| crystal | symmetry | theory | calculated minimum direct band gap [eV] |
|---|---|---|---|
| LiMgFeF6 | Cmmm, no. 65 | r2SCAN+U | 3.97 |